DFT results

Task: estimate the r2SCAN+SOC result for YRh4CuGa2 in P4/mmm, no. 123.
Answer: ΔEf -0.6 eV atom⁻¹

Task: estimate the GAM result for Zn3InGaS6 in R3m, no. 160 (remark: doubtful: the cells may differ in a second way, such as a distortion that only some of them made, so their differences needn't come from the stated change).
Answer: ΔEf -0.5 eV atom⁻¹